First-principles data

rhombohedral TaLaBa$_{2}$O$_{6}$ (R$\bar{3}$, No. 148) / HSE06 hybrid DFT / ρ 7.120 g/cm3 / mean NN distance 2.179 Å / cell length a 6.141 Å / unit-cell edge length c 14.79 Å / average distance from the La site to its 6 nearest neighbors 2.384 Å
CoGe2I6 (C2/m) / HSE06 hybrid DFT / theoretical band gap 1.96 eV
C54 titanium digermanide (Fddd, No. 70), (100) in-plane biaxial strain of +2% / DFT-LDA / frequency of the lowest Γ-point optical mode (negative values denote imaginary frequencies) 93.29 cm-1
rhombohedral Ag$_{2}$AuCo (R3m, No. 160) / r2SCAN meta-GGA (remark: without LO-TO splitting) / highest optical phonon frequency at Γ 198 cm-1
orthorhombic zirconium monogermanide (ZrGe) (Cmcm, No. 63) / DFT-LDA / average volume per atom 17.8 Å^3/atom
Sc2Al3Ge (R-3m) / HSE06 hybrid DFT / average volume per atom 17.7 Å^3/atom
hexagonal AgCaSb (P6$_{3}$mc, No. 186) / HSE06 hybrid DFT / theoretical lowest direct band-gap energy E$_{dir}$ 1.081 eV
PtNi2Al (I-4m2) / DFT (PBEsol) / net spin moment 0.07 Bohr magnetons per atom
NaIn2BiI6 (R3) / r2SCAN meta-GGA / average volume per atom 44.1 Å^3/atom
orthorhombic RhTa$_{5}$ (Cmmm, No. 65) / DFT-LDA / theoretical band gap 0.00 eV
tetragonal Cu$_{2}$RuV (P4/mmm, No. 123) / rSCAN / average volume per atom 12.4 Å^3/atom
cubic Co$_{2}$SiGe$_{3}$ (Pn$\bar{3}$m, No. 224) / LAK / mean density of states in a window of roughly ±0.4 eV centred on E$_{F}$ 0.395 states/eV per atom